[GGA-PBEsol] Pb2HfTiO6 in P4/mmm: directionally averaged hole effective mass (harmonic mean) = 0.425 m_0
[GGA-PBE] rutile titanium dioxide, +0.75% biaxial strain parallel to (001): directionally averaged hole effective mass (harmonic mean) = 3.940 m_0, energy relative to the unstrained structure = 1.233 meV per atom, mean biaxial stress (tension positive) = 2.428 GPa [measured: unstrained TiO2 (anatase, I41/amd): hole mass = 0.8 m_e (298 K)]
[r2SCAN+rVV10] BaK2S2 in P-3m1, uniaxial strain ε = +1% along [11-20] (remark: doubtful): directionally averaged hole effective mass (harmonic mean) = 2.543 m_0
[LAK] YSc2InN4 in I-4m2: directionally averaged hole effective mass (harmonic mean) = 0.444 m_0
[GGA-PBE] CaMgNH in I-4m2: directionally averaged hole effective mass (harmonic mean) = 1.069 m_0
[PBEsol+D3(BJ)-ATM] KLaHf2O6 in P4/mmm (remark: doubtful): directionally averaged hole effective mass (harmonic mean) = 1.591 m_0
[r2SCAN+rVV10] Mg2SnGeO6 in R3, +2% uniaxial strain along [11-20], other dimensions held (remark: doubtful): directionally averaged hole effective mass (harmonic mean) = 1.932 m_0
[GGA-PBEsol] Y3Sc2GaN6 in P3m1, +1.6% biaxial strain in the (11-20) plane, other dimensions held (remark: doubtful: the gap is so narrow that the bands may be inverted): directionally averaged hole effective mass (harmonic mean) = 0.599 m_0
[GGA-PBE] ordered Hf0.5Zr0.5SnSe4 in C2, -1% biaxial strain parallel to (010) (remark: doubtful): directionally averaged hole effective mass (harmonic mean) = 0.662 m_0
[GGA-PBEsol] wurtzite beryllium sulfide: directionally averaged hole effective mass (harmonic mean) = 0.578 m_0
[r2SCAN+D3(BJ)] niobium oxytrichloride (NbOCl3) in P4_2/mnm, under an applied pressure of 4.5 GPa: directionally averaged hole effective mass (harmonic mean) = 1.219 m_0
[LDA+U] sulvanite-type copper tantalum selenide, under uniaxial strain of +2.4% in the [111] direction, other dimensions fixed: directionally averaged hole effective mass (harmonic mean) = 0.580 m_0, energy relative to the unstrained structure = 2.430 meV per atom, uniaxial stress σ (positive in tension) = 1.528 GPa
[r2SCAN+rVV10] Co2HfWO8 in Amm2 (remark: not the ground state; doubtful): directionally averaged hole effective mass (harmonic mean) = 4.100 m_0
[r²SCAN] CaPbZrHfO6 in I-4: directionally averaged hole effective mass (harmonic mean) = 1.216 m_0
[WC] 15R-silicon carbide, uniaxial strain ε = +1% along [0001]: directionally averaged hole effective mass (harmonic mean) = 0.715 m_0 [measured: unstrained SiC (4H, P63mc): hole mass = 1 m_e (density-of-states)]
[GGA-PBE] pyrite iron disulfide in Pa-3 (remark: doubtful): directionally averaged hole effective mass (harmonic mean) = 1.726 m_0
[LDA] brannerite-type zinc metavanadate in C2/m, under uniaxial strain of -3.6% in the [010] direction, other dimensions fixed: directionally averaged hole effective mass (harmonic mean) = 1.075 m_0, energy relative to the unstrained structure = 13.41 meV per atom, uniaxial stress σ (positive in tension) = -11.66 GPa
[GFN1-xTB (tight binding)] ordered MoS1.5Se0.5, 2D slab, strained +1% along both in-plane axes: directionally averaged hole effective mass (harmonic mean) = 1.215 m_0, energy relative to the unstrained structure = 2.025 meV per atom, avg. in-plane σ_2D (tension > 0) = 1.016 N/m
[WC] ordered Ba0.5Sr0.5TiO3 in P4mm (remark: doubtful): directionally averaged hole effective mass (harmonic mean) = 1.143 m_0
[GGA-PBEsol] zincblende zinc selenide in F-43m, uniaxial strain ε = +2.4% along [110]: directionally averaged hole effective mass (harmonic mean) = 0.215 m_0, energy relative to the unstrained structure = 2.927 meV per atom, uniaxial stress σ (positive in tension) = 1.809 GPa [measured: unstrained ZnSe (zincblende, F-43m): hole mass = 0.6 m_e (300 K)]
[GGA-PBE] ordered Ga0.5Al0.5N in P3m1, under biaxial strain of -3% in the (0001) plane, other dimensions fixed: directionally averaged hole effective mass (harmonic mean) = 0.685 m_0, energy relative to the unstrained structure = 31.65 meV per atom, mean biaxial stress (tension positive) = -15.94 GPa
[rev-vdW-DF2] TaNbO5 in Pm, +2% uniaxial strain along [100], other dimensions held (remark: doubtful): directionally averaged hole effective mass (harmonic mean) = 2.045 m_0
[GGA-PBEsol] BaNa2S2 in P-3m1: directionally averaged hole effective mass (harmonic mean) = 0.918 m_0, Voigt–Reuss–Hill shear modulus = 21.46 GPa, VRH-averaged elastic modulus E = 53.95 GPa, C11 = 64.74 GPa, C12 = 22.37 GPa
[GFN1-xTB (tight binding)] ordered Ge0.5Si2.5N4 in I-4, +1.5% biaxial strain parallel to (001) (remark: doubtful): directionally averaged hole effective mass (harmonic mean) = 2.533 m_0